DFT results

Q: What does rev-vdW-DF2 give for cyclo[CCCHCH(O)CH](ads) on Rh(100)?
A: The total net Bader charge summed over the adsorbate atoms is -0.89 e, the ΔΦ (after minus before adsorption) at one adsorbate per 1.16 nm² is -0.40 eV and the highest-frequency harmonic mode of the adsorbate is 3072 cm-1.

Q: What does r2SCAN+rVV10 give for O2 adsorbed on 4H-SiC(000-1), with one H on each top C atom (coverage 1.02 per nm², intact) (remark: the gap nearly closes, so it's sensitive to the cell and method; at best metastable, as a reacted form is lower in r2SCAN+rVV10)?
A: The q_ads (Bader, net) is -0.01 e, the shift in the local vacuum level above the surface upon adsorption is -0.01 eV and the adsorbate magnetic moment, Hirshfeld spin analysis, magnitude is 1.98 μ_B.

Task: estimate the r2SCAN+rVV10 result for BCl3 adsorbed on a fluorinated MgO(111) surface with 13.1 F per nm² in bridging sites (intact molecule, surface coverage 1.09 nm^-2).
Answer: q_ads (Bader, net) 0.02 e and shift in the local vacuum level above the surface upon adsorption 0.00 eV

Task: estimate the rev-vdW-DF2 result for SiH3CH3 adsorbed on the Si-terminated CoSi2(111) surface precovered with 16.1 Si atoms/nm² (in-plane cell area 1.12 nm²).
Answer: total net Bader charge summed over the adsorbate atoms -0.03 e, work function shift upon adsorption -0.11 eV and highest-frequency harmonic mode of the adsorbate 3023 cm-1

Q: What does rev-vdW-DF2 give for Mo(CH2CHCH2)Cp(CO)2 adsorbed on Mo(321) precovered with 1.8 (Cp) per nm² (in-plane cell area 1.67 nm²) (remark: an adsorbate's ring lies on the surface, and has nearly left its metal; it may split as it lands)?
A: The total net Bader charge summed over the adsorbate atoms is -3.22 e, the work function shift upon adsorption is -0.09 eV and the highest-frequency harmonic mode of the adsorbate is 3154 cm-1.

Task: estimate the rev-vdW-DF2 result for Ni(acac)2 adsorbed on Al/Ni-terminated NiAl(110) precovered with 1.8 CH3CH(CH2)CH3 per nm² (1.64 nm² cell, acac: acetylacetonate).
Answer: total net Bader charge summed over the adsorbate atoms -0.94 e, work function shift upon adsorption -0.45 eV and highest-frequency harmonic mode of the adsorbate 3116 cm-1

Task: estimate the r2SCAN+rVV10 result for Cl2 adsorbed on bare monoclinic HfO2(001) (coverage 0.95 per nm², intact) (remark: partly dissociated, with a bond stretched by over 18%; the surface is metastable, as it has a lower form; at best metastable, as a reacted form is lower in r2SCAN+rVV10; a bond of the surface opens).
Answer: q_ads (Bader, net) -0.39 e and shift in the local vacuum level above the surface upon adsorption 0.06 eV

Task: estimate the rev-vdW-DF2 result for Ti(CH3CH(CH3)O)3(CH3C(CH3)O) adsorbed on Si/Ti-terminated Ti5Si3(0001) (remark: the program warned about an electronic state).
Answer: total net Bader charge summed over the adsorbate atoms -1.05 e, ΔΦ (after minus before adsorption) at one adsorbate per 1.44 nm² -1.05 eV and highest-frequency harmonic mode of the adsorbate 3060 cm-1

Q: What does rev-vdW-DF2 give for AlH3(N(CH3)3) adsorbed on Al/Sc-terminated Al3Sc(111) precovered with 7.7 Br per nm² (in-plane cell area 1.16 nm²) (remark: an adsorbed state may be short-lived; only a state on top of the layer, and a chemisorbed one may have been missed; it may split as it lands)?
A: The total net Bader charge summed over the adsorbate atoms is 0.01 e, the work function shift upon adsorption is -0.01 eV and the highest-frequency harmonic mode of the adsorbate is 3051 cm-1.

Task: estimate the r2SCAN+rVV10 result for OH on a fluorinated rutile GeO2(110) slab with 5.6 terminal and 5.6 bridging F per square nanometre (intact molecule, surface coverage 0.93 nm^-2).
Answer: q_ads (Bader, net) 0.02 e, shift in the local vacuum level above the surface upon adsorption 0.12 eV and adsorbate magnetic moment, Hirshfeld spin analysis, magnitude 0.99 μ_B

Q: What does rev-vdW-DF2 give for RhCl adsorbed on Al/Rh-terminated RhAl(110) precovered with 5.9 AlCl per nm² (1.01 nm² cell) (remark: an adsorbed state may be short-lived)?
A: The total net Bader charge summed over the adsorbate atoms is -2.13 e, the work function shift upon adsorption is 0.22 eV and the highest-frequency harmonic mode of the adsorbate is 313 cm-1.

Q: What does r2SCAN+rVV10 give for TaCl5 adsorbed on the clean p(2×2) Si0.5Ge0.5(100) surface with buckled dimers (intact molecule, surface coverage 0.82 nm^-2) (remark: partly dissociated, with a bond stretched by over 18%; one random arrangement of the alloy)?
A: The q_ads (Bader, net) is -0.53 e and the shift in the local vacuum level above the surface upon adsorption is 0.06 eV.